DFT results

[r2SCAN+rVV10] WN (10-10)/Ge (111) interface, lattice match 3 (remark: this method failed a lab check: work of separation): work of separation W_sep = 1.49 J m-2
[r2SCAN+rVV10] BaO2 (110)/Ag2BaS2 (10-11) interface, lattice match 2: work of separation W_sep = 0.692 J m-2, minimum interfacial distance = 2.74 Å, interfacial dipole = -1.31 eV
[r2SCAN+rVV10] Cu (100)/Ba2MgWO6 (100) interface (remark: this method failed a lab check: work of separation): work of separation W_sep = 1.18 J m-2
[r2SCAN+rVV10] WS2 (0001)/Zn2V2O7 (110) interface: work of separation W_sep = 0.278 J m-2, minimum interfacial distance = 3.01 Å, interfacial dipole = -0.118 eV
[r2SCAN+rVV10] P6/mmm HfB2(10-11) on Fm-3m Cu(111), fit 2: work of separation W_sep = 3.40 J m-2, minimum interfacial distance = 2.19 Å, Φ(HfB2) − Φ(Cu) = -0.628 eV
[r2SCAN+rVV10] CoSn (0001)/TaN (10-10) [P-62m] interface: work of separation W_sep = 3.86 J m-2, minimum interfacial distance = 1.90 Å, Φ(CoSn) − Φ(TaN) = -0.0101 eV
[r2SCAN+rVV10] TmIn3 (111)/Hf (0001) interface: work of separation W_sep = 3.02 J m-2, minimum interfacial distance = 3.09 Å, Φ(TmIn3) − Φ(Hf) = -0.477 eV
[r2SCAN+rVV10] Bi4Si3O12 (110)/cubic ZrO2 (110) interface: work of separation W_sep = 1.56 J m-2, minimum interfacial distance = 2.05 Å, interfacial dipole = 1.31 eV
[r2SCAN+rVV10] CrO2 (110)/α-W (110) interface, lattice match 2: work of separation W_sep = 4.12 J m-2, minimum interfacial distance = 1.82 Å, Φ(CrO2) − Φ(W) = 1.15 eV
[r2SCAN+rVV10] AuSn4 (010)/PbTe (100) interface (remark: this method failed a lab check: work of separation): work of separation W_sep = 0.545 J m-2
[r2SCAN+rVV10] Pt (100)/ThSe2 (100) interface (remark: this method failed a lab check: work of separation): work of separation W_sep = 2.15 J m-2
[r2SCAN+rVV10] Ti (0001)/YOF (0001) interface, lattice match 2 (remark: this method failed a lab check: work of separation): work of separation W_sep = 0.915 J m-2